Relaxed structures from a DFT study of anatase TiO2 with 1 Zn for Ti and 2 interstitial H in 16 formula units; lowest arrangement found, stress-free

They can include metastable forms, forms that only their symmetry keeps from distorting, and reference structures, such as a clean host or a free molecule. Many lattices were held, and may come from another functional. Learned potentials proposed many of the starting structures, and made any amorphous part.

A crystal, started in the anatase structure (2 H, 32 O, 15 Ti and 1 Zn atoms), loosely relaxed in PBEsol with the lattice free:
50
Lattice="7.531 -0.0063 0.013 -0.0062 7.6079 -0.0101 0.0162 -0.0125 9.5869" pbc="T T T"
Ti 3.823 0.066 0.014
Ti 3.814 3.705 0.002
Ti 0.023 3.804 0.013
Ti 0.002 7.6 0.013
H 2.414 5.692 0.202
O 3.401 5.693 0.237
O 3.827 1.89 0.29
O 7.439 1.9 0.435
O 0.13 5.698 0.41
O 3.847 0.061 1.901
O 3.724 3.713 1.903
O 7.477 -0.002 1.997
O 0.115 3.806 2.006
Ti 3.789 1.888 2.415
Ti 7.525 1.878 2.406
Zn 3.804 5.637 2.408
Ti 7.442 5.664 2.447
H 1.968 7.065 2.684
O 1.886 1.77 2.821
O 5.67 1.943 2.84
O 1.891 6.09 2.821
O 5.689 5.681 2.85
O 0.011 1.889 4.396
O 3.776 1.878 4.385
O 0.043 5.611 4.376
O 3.762 5.635 4.567
Ti 1.882 1.872 4.814
Ti 5.664 1.88 4.834
Ti 5.643 5.675 4.821
Ti 1.947 5.675 4.929
O 1.878 3.767 5.218
O 5.675 3.767 5.235
O 5.682 7.581 5.208
O 1.867 -0.008 5.25
O 1.898 1.885 6.797
O 5.67 1.873 6.806
O 1.879 5.686 6.837
O 5.7 5.68 6.795
Ti 1.899 0.012 7.217
Ti 1.9 3.749 7.202
Ti 5.664 3.789 7.179
Ti 5.658 7.573 7.168
O 3.788 0.001 7.573
O 7.542 0.007 7.634
O 3.79 3.76 7.573
O 7.539 3.752 7.632
O 1.891 0.061 9.198
O 1.892 3.698 9.166
O 5.659 3.921 9.218
O 5.653 7.434 9.186

A crystal, started in the anatase structure (2 H, 32 O, 15 Ti and 1 Zn atoms), loosely relaxed in PBEsol with the lattice free:
50
Lattice="7.5308 -0.007 0.004 -0.0069 7.6052 0.0062 0.0051 0.0078 9.5915" pbc="T T T"
Ti 3.806 3.724 0.008
Ti 0.038 3.798 0.018
Ti 0.017 7.596 0.013
H 2.39 5.707 0.194
O 3.377 5.71 0.248
O 3.811 1.901 0.286
O 7.456 1.887 0.424
O 0.194 5.708 0.409
O 3.901 0.077 1.896
O 3.791 3.729 1.897
O 0.061 3.793 1.982
O 7.435 7.584 2.01
Ti 0.012 1.91 2.392
Ti 3.775 1.901 2.408
Ti 0.132 5.735 2.438
Zn 3.747 5.769 2.419
H 5.584 4.376 2.63
O 1.888 1.853 2.8
O 5.672 2.002 2.847
O 5.671 5.347 2.791
O 1.871 5.711 2.884
O 0.015 1.909 4.394
O 3.775 1.913 4.378
O 7.509 5.78 4.394
O 3.788 5.759 4.573
Ti 1.888 1.911 4.814
Ti 5.67 1.92 4.823
Ti 1.89 5.724 4.85
Ti 5.595 5.724 4.914
O 1.876 0.025 5.231
O 5.676 0.029 5.222
O 1.863 3.819 5.216
O 5.683 3.798 5.246
O 1.891 1.919 6.776
O 5.661 1.909 6.824
O 1.858 5.719 6.838
O 5.676 5.713 6.812
Ti 1.896 0.028 7.189
Ti 5.657 0.024 7.19
Ti 1.895 3.81 7.185
Ti 5.658 3.8 7.202
O 0.004 0.042 7.621
O 3.78 0.034 7.57
O 0.002 3.79 7.623
O 3.781 3.799 7.573
O 1.886 0.107 9.185
O 1.887 3.715 9.171
O 5.654 3.949 9.219
O 5.646 7.459 9.192
Ti 3.821 0.092 9.59

A crystal, started in the anatase structure (Ti15ZnH2O32), loosely relaxed in PBEsol with the lattice free:
{"group": "C2", "cell": {"a": 10.721, "b": 10.716, "c": 9.556, "beta": 90.21}, "sites": [["H", "4c", 0.091, 0.8405, 0.2696], ["O", "4c", 0.0044, 0.0063, 0.7936], ["O", "4c", 0.0066, 0.256, 0.2914], ["O", "4c", 0.0076, 0.5096, 0.791], ["O", "4c", 0.0261, 0.7753, 0.2735], ["O", "4c", 0.123, 0.3746, 0.9578], ["O", "4c", 0.124, 0.1275, 0.0444], ["O", "4c", 0.1244, 0.3734, 0.5449], ["O", "4c", 0.1244, 0.1244, 0.4579], ["O", "4c", 0.1268, 0.623, 0.0402], ["O", "4c", 0.1269, 0.6164, 0.4489], ["O", "4c", 0.1272, 0.8769, 0.9637], ["O", "4c", 0.1316, 0.8744, 0.5533], ["O", "4c", 0.24, 0.742, 0.7915], ["O", "4c", 0.2409, 0.9906, 0.2934], ["O", "4c", 0.2432, 0.2452, 0.7932], ["O", "4c", 0.2492, 0.498, 0.2799], ["Ti", "2a", 0, 0.0013, 0], ["Ti", "2a", 0, 0.5032, 0], ["Ti", "2b", 0, 0.2506, 0.5], ["Ti", "4c", 0.1232, 0.1243, 0.25], ["Ti", "4c", 0.1248, 0.3728, 0.7512], ["Ti", "4c", 0.1277, 0.6163, 0.2514], ["Ti", "4c", 0.1327, 0.8765, 0.7518], ["Ti", "4c", 0.2487, 0.9977, 0.4994], ["Ti", "4c", 0.2495, 0.7494, 0.0017], ["Zn", "2b", 0, 0.7478, 0.5]]}

A crystal, started in the anatase structure (2 H, 32 O, 15 Ti and 1 Zn atoms), loosely relaxed in PBEsol with the lattice free:
50
Lattice="7.5468 -0.0051 -0.0112 -0.0051 7.6013 0.0048 -0.014 0.0061 9.5851" pbc="T T T"
Ti 3.75 3.79 0.003
Ti 3.763 7.575 0.012
O 0.333 5.702 0.238
H 1.319 5.683 0.184
O 0.024 1.852 0.344
O 3.829 1.884 0.391
O 3.652 5.683 0.398
O 7.2 0.008 1.939
O 7.526 3.72 1.875
O 3.723 3.774 1.977
O 3.86 7.591 1.961
H 6.227 7.514 2.12
Ti 3.768 1.888 2.372
Ti 0.003 1.993 2.429
Zn 0.017 5.623 2.433
Ti 3.753 5.672 2.447
O 1.861 1.781 2.772
O 5.635 1.917 2.812
O 5.603 5.676 2.84
O 1.92 5.77 2.861
O 3.749 1.904 4.364
O 7.537 1.946 4.366
O 3.762 5.685 4.429
O -0.008 5.674 4.577
Ti 1.88 1.903 4.81
Ti 5.627 1.912 4.801
Ti 1.867 5.7 4.773
Ti 5.696 5.685 4.751
O 1.891 0.004 5.21
O 5.639 0.007 5.179
O 1.905 3.79 5.202
O 5.617 3.786 5.205
O 1.887 1.896 6.759
O 5.629 1.894 6.77
O 1.885 5.698 6.836
O 5.634 5.697 6.796
Ti 5.635 3.815 7.146
Ti 1.912 7.584 7.141
Ti 5.609 7.575 7.111
Ti 1.888 3.801 7.156
O 7.53 0.049 7.534
O 3.768 0.022 7.579
O 7.529 3.743 7.552
O 3.768 3.775 7.599
O 1.887 0.04 9.167
O 1.88 3.738 9.155
O 5.66 3.882 9.185
O 5.651 7.472 9.16
Ti 7.507 0.056 9.413
Ti 7.495 3.671 9.514

A crystal, started in the anatase structure (2 H, 32 O, 15 Ti and 1 Zn atoms), loosely relaxed in PBEsol with the lattice free:
50
Lattice="7.6095 -0.0118 0.0118 -0.0118 7.5433 0.0059 0.0147 0.0074 9.5753" pbc="T T T"
Ti 3.914 7.44 0.083
Ti 7.528 7.427 0.166
O 3.878 1.834 0.418
O 7.532 1.847 0.448
O 0.141 5.625 0.372
O 3.663 5.611 0.423
O 3.808 3.725 1.989
O 7.57 3.738 2.006
O 3.847 7.486 2.041
O 7.52 7.484 2.044
Ti 3.79 1.848 2.425
Ti 3.771 5.59 2.449
Ti 7.604 1.88 2.455
Ti 0.019 5.588 2.468
O 1.884 1.845 2.746
O 5.695 1.862 2.825
O 1.886 5.601 2.789
O 5.69 5.588 2.818
O 7.583 1.846 4.396
O 3.795 1.873 4.37
O 3.795 5.578 4.395
O 7.585 5.598 4.387
Ti 1.891 1.81 4.805
Ti 5.674 1.864 4.782
Ti 1.883 5.64 4.837
Ti 5.678 5.607 4.772
O 1.91 7.493 5.017
O 1.901 3.72 5.156
O 5.682 3.737 5.218
O 5.625 7.499 5.21
O 1.888 1.867 6.723
O 1.814 5.553 6.748
O 5.676 1.85 6.785
O 5.809 5.623 6.791
Ti 1.919 3.711 7.136
Ti 5.707 3.733 7.211
Zn 1.967 7.449 7.167
Ti 5.586 7.479 7.157
H 0.092 1.21 7.431
O 7.575 0.235 7.63
O 7.6 3.63 7.623
O 3.815 3.761 7.602
O 3.858 7.457 7.709
O 1.91 3.597 9.179
O 5.709 3.815 9.189
O 5.738 7.375 9.243
O 1.907 0.258 9.371
H 1.926 1.246 9.388
Ti 3.794 3.711 9.574
Ti 7.613 3.691 9.567

A crystal, started in the anatase structure (2 H, 32 O, 15 Ti and 1 Zn atoms), relaxed in PBEsol with the lattice free:
50
Lattice="7.5378 -0.0008 -0.0061 -0.0008 7.5292 0.0122 -0.0075 0.0152 9.6437" pbc="T T T"
Ti 0.013 0.001 0.018
Ti 3.787 3.783 0.025
Ti 7.513 3.779 0.04
O 3.809 5.675 0.309
O 3.824 1.853 0.456
O 7.516 1.877 0.472
O 7.497 5.662 0.459
H 2.209 0.025 2.038
O 3.206 0.038 2.021
O 3.904 3.737 1.977
O 7.339 3.767 2.027
O 0.332 7.524 2.053
Ti 7.511 1.908 2.444
Ti 3.784 1.99 2.402
Zn 3.776 5.678 2.447
Ti 7.409 5.679 2.483
O 5.628 1.675 2.835
H 1.877 4.197 2.798
O 1.856 2.179 2.876
O 1.833 5.183 2.886
O 5.664 5.867 2.9
O 3.753 1.921 4.43
O 7.512 1.89 4.415
O 0.003 5.725 4.439
O 3.733 5.692 4.598
Ti 1.871 1.935 4.852
Ti 5.624 1.896 4.853
Ti 5.628 5.679 4.868
Ti 1.927 5.672 4.962
O 5.667 3.787 5.248
O 1.849 0.045 5.254
O 5.646 0.032 5.301
O 1.824 3.775 5.332
O 5.645 1.909 6.832
O 1.875 1.903 6.861
O 1.868 5.672 6.882
O 5.663 5.667 6.865
Ti 1.853 0.048 7.25
Ti 5.66 0.024 7.248
Ti 1.869 3.769 7.308
Ti 5.643 3.788 7.255
O 3.761 0.023 7.655
O 7.524 0.025 7.668
O 3.756 3.773 7.671
O 7.53 3.78 7.697
O 1.86 0.049 9.204
O 5.65 3.76 9.223
O 5.662 0.048 9.259
O 1.869 3.764 9.298
Ti 3.767 7.496 9.581

A crystal, started in the anatase structure (2 H, 32 O, 15 Ti and 1 Zn atoms), relaxed in r2SCAN+rVV10 with the lattice free:
50
Lattice="7.5553 -0.0008 -0.0077 -0.0008 7.5462 0.0112 -0.0097 0.014 9.5994" pbc="T T T"
Ti 0.014 0 0.023
Ti 3.796 3.804 0.023
Ti 7.529 3.787 0.037
O 3.816 5.688 0.3
O 3.821 1.857 0.445
O 7.513 5.672 0.445
O 7.539 1.882 0.459
O 3.245 0.032 2.031
O 3.917 3.744 1.976
O 7.352 3.774 2.025
O 0.301 7.54 2.049
H 2.266 0.02 2.053
Ti 7.524 1.909 2.43
Ti 3.795 1.994 2.39
Zn 3.793 5.68 2.434
Ti 7.418 5.693 2.471
O 5.638 1.671 2.814
H 1.879 4.254 2.755
O 1.838 5.224 2.847
O 1.859 2.156 2.852
O 5.674 5.888 2.881
O 3.761 1.933 4.418
O 7.527 1.896 4.4
O 0.002 5.727 4.425
O 3.739 5.693 4.581
Ti 1.875 1.938 4.824
Ti 5.636 1.897 4.831
Ti 5.625 5.691 4.845
Ti 1.923 5.681 4.936
O 1.857 0.042 5.219
O 5.678 3.794 5.215
O 5.654 0.03 5.27
O 1.829 3.782 5.297
O 1.874 1.905 6.835
O 5.656 1.911 6.807
O 5.672 5.678 6.841
O 1.866 5.684 6.854
Ti 1.854 0.048 7.216
Ti 5.673 0.021 7.216
Ti 5.653 3.795 7.219
Ti 1.871 3.774 7.273
O 3.768 0.026 7.614
O 7.539 0.026 7.624
O 3.761 3.78 7.626
O 7.544 3.786 7.653
O 1.863 0.04 9.17
O 5.672 0.046 9.226
O 5.659 3.765 9.186
O 1.871 3.776 9.262
Ti 3.775 7.516 9.537

A crystal, started in the anatase structure (2 H, 32 O, 15 Ti and 1 Zn atoms), relaxed in LDA with the lattice free:
50
Lattice="7.473 -0.0009 -0.0061 -0.0009 7.4632 0.0105 -0.0075 0.013 9.5573" pbc="T T T"
Ti 0.013 0.004 0.012
Ti 7.448 3.745 0.039
Ti 3.758 3.755 0.035
O 3.776 5.627 0.32
O 3.796 1.839 0.451
O 7.446 1.86 0.466
O 7.433 5.615 0.453
H 2.143 0.023 2.018
O 3.151 0.043 2.003
O 3.889 3.708 1.97
O 7.262 3.734 2.011
O 0.375 7.46 2.035
Ti 7.449 1.888 2.421
Ti 3.75 1.966 2.386
Zn 3.736 5.635 2.424
Ti 7.354 5.625 2.453
O 5.584 1.643 2.807
O 1.842 2.198 2.848
H 1.866 4.115 2.778
O 1.817 5.11 2.859
O 5.615 5.835 2.86
O 3.72 1.896 4.39
O 7.451 1.866 4.377
O 0.004 5.677 4.397
O 3.7 5.644 4.541
Ti 1.856 1.917 4.813
Ti 5.579 1.876 4.808
Ti 5.57 5.63 4.812
Ti 1.897 5.618 4.904
O 1.833 0.042 5.202
O 5.599 0.029 5.25
O 5.62 3.752 5.192
O 1.806 3.743 5.282
O 1.863 1.887 6.799
O 5.596 1.891 6.772
O 1.852 5.621 6.82
O 5.612 5.616 6.799
Ti 1.844 0.043 7.182
Ti 5.609 0.02 7.185
Ti 1.857 3.739 7.245
Ti 5.594 3.755 7.187
O 3.73 0.02 7.586
O 7.461 0.022 7.598
O 3.725 3.743 7.602
O 7.465 3.747 7.626
O 1.847 0.053 9.123
O 5.602 3.727 9.142
O 5.613 0.045 9.181
O 1.854 3.728 9.222
Ti 3.731 7.437 9.507
